DFT results

| crystal | space group | experimental value | method | mass density [g cm⁻³] | decomposition energy (negative if stable) [meV per atom] | energy of cohesion [eV atom⁻¹] |
|---|---|---|---|---|---|---|
| Mg2NiH4 | Imm2 | Mg2NiH4 (C2/c): density 2.72 g/cm³ | DFT-r2SCAN | 2.85 | 39 | 2.75 |